Calculated properties

InGaZnO4 in the amorphous phase, O atom (bonded to 1 In, 1 Ga and 1 Zn; to 1 In, 1 Ga and 2 Zn without the defect; 3.28 Å from the defect) at an O vacancy (charge +2; the missing O was bonded to 1 In, 1 Ga and 2 Zn; nearest metals Ga at 2.0 Å, Zn at 2.1 Å, Zn at 2.2 Å, In at 2.4 Å and Ga at 3.5 Å) by r²SCAN (remark: such values missed their lab check; a learned potential made the glass) → ¹⁷O quadrupole coupling C_Q (eQV_zz/h) 4.20 MHz, electric-field-gradient (EFG) asymmetry η 0.88